Calculated properties

compound  system  method  remark  result
Mn impurity at the coincidence-matched Cu(111)/Ta(110) (bcc) heterointerface  most stable site, one solute atom per 0.78 nm², matched at 14:10 surface cells, rotated by 10.2°, Ta strained by 3.1% and -2.7%  r2SCAN  an idealized interface, with no sites tried inside the Ta  distance from the Mn solute to the nearest Cu atom 2.52 Å; distance from the Mn solute to the nearest Ta atom 2.66 Å; Bader charge on the Mn solute atom 0.45 e; magnetic moment of the Mn solute (Hirshfeld) 3.69 μ_B; Voronoi cell volume of the Mn solute 13.6 Å3
Mn substituting for Al at the (211) twin boundary in θ-CuAl2  most stable site, one solute atom per 0.74 nm²  r2SCAN  -  distance from the Mn solute to the nearest Cu atom 2.61 Å; distance from the Mn solute to the nearest Al atom 2.61 Å; Bader charge on the Mn solute atom 0.38 e; magnetic moment of the Mn solute (Hirshfeld) 3.68 μ_B; Voronoi cell volume of the Mn solute 15.4 Å3
Mn at the fcc Cu Σ13 (510)[001] symmetric tilt boundary  most stable site, one solute atom per 0.98 nm²  r2SCAN  -  distance from the Mn solute to the nearest Cu atom 2.64 Å; Bader charge on the Mn solute atom 0.83 e; magnetic moment of the Mn solute (Hirshfeld) 4.23 μ_B; Voronoi cell volume of the Mn solute 15.1 Å3
Mn solute at the Cu(111)∥BLG coincidence-lattice interface  most stable site, one solute atom per 0.66 nm², matched at 12:13 surface cells, rotated by 16.1°, graphene strained by -1.5% and -1.5%  r2SCAN+rVV10  an idealized interface, with no sites tried inside the graphene  distance from the Mn solute to the nearest Cu atom 2.56 Å; distance from the Mn solute to the nearest C atom 3.14 Å; Bader charge on the Mn solute atom 0.71 e; magnetic moment of the Mn solute (Hirshfeld) 4.19 μ_B; Voronoi cell volume of the Mn solute 15.1 Å3
Mn at the coincidence interface of Cu(111) with Al-terminated wurtzite AlN(0001)  most stable site, one solute atom per 0.72 nm², matched at 13:9 surface cells, rotated by 13.9°, AlN strained by -2.2% and -2.2%  r2SCAN  an idealized interface, with no sites tried inside the AlN  distance from the Mn solute to the nearest Cu atom 2.53 Å; distance from the Mn solute to the nearest Al atom 2.81 Å; distance from the Mn solute to the nearest N atom 2.94 Å; magnetic moment of the Mn solute (Hirshfeld) 3.86 μ_B; Voronoi cell volume of the Mn solute 13.1 Å3